First-principles data

W2Mo2Se7Te in P3m1, No. 156 by PET-MAD-S 1.6+D3(BJ) (machine-learned potential) => bulk modulus 41 GPa
PbSrFeBiO6 in F-43m, No. 216, 4 GPa by optB86b-vdW => average DOS within approximately ±0.2 eV of the Fermi level 0.282 states/eV per atom, spin polarisation near the Fermi level -81.21 %, maximum spin magnetic moment on a single atom 2.342 μB
TiTaNbRu3 in Amm2 by GGA-PBE => average DOS within approximately ±0.2 eV of the Fermi level 0.780 states/eV per atom
yttrium orthoaluminate (YAlO3) in R32, No. 155 by MACE-MPA-0 (machine-learned potential) => G_VRH 75.18 GPa, Hill Young's modulus E_H 197.1 GPa, c11 305.6 GPa, c12 140.6 GPa, c13 114.1 GPa, c33 234.0 GPa
AgAl5S8 in F-43m, No. 216, 9 GPa by GGA-PBE => directional harmonic mean hole mass ⟨1/m_h*⟩⁻¹ 0.919 m_e
TlAu3O2 in P-3m1 by GGA-PBE (remark: without LO-TO splitting) => highest optical phonon frequency at Γ 545 cm⁻¹
Ag2IBr in P4/nmm, No. 129 by HSE06@PBE => computed band gap 1.8 eV
211 MAX phase vanadium aluminum carbide by r²SCAN => volume per atom 12 Å^3/atom
Rb4FeSbCl12 in P4/mmm, No. 123, biaxial ε_∥ = -3%, (001) plane by GGA-PBE => ε_⊥ (normal to the (001) plane) 3.364 %
aluminum hydride (AlH3) in R-3c, No. 167, biaxial ε_∥ = -0.75%, (10-10) plane by GGA-PBEsol => lowest zone-centre optic mode frequency (negative when imaginary) 287.6 cm⁻¹, ⟨ε_∞⟩ 5.091, directionally averaged long-wavelength refractive index 2.256
TiVW2N2 in C2221 by MS2 (remark: doubtful: it includes the strain energy of another functional's geometry) => formation enthalpy -0.7 eV/atom
Co3NiSi8 in R-3m, No. 166, -2% strain applied along the [1-100] axis by GFN1-xTB (tight binding) => E_strain 2.121 meV/atom, longitudinal stress in uniaxial tension (+) or compression (−) -2.470 GPa